Ag3CuNi2Sn2 (space group Pm) (+2.25% shear strain between [100] and [010]) was studied in PBEsol, where its average distance from each atom to its closest neighbor equals 2.669 angstrom, its d_min(Cu–first shell) equals 2.631 angstrom and its maximum first-shell Cu–neighbour separation r_max equals 3.017 angstrom.
ordered GaTe0.25Se0.5S0.25 (space group Cm) (+1.2% biaxial strain in the (001) plane) was studied in rev-vdW-DF2, where its volume per atom equals 24.5 Å³ per atom.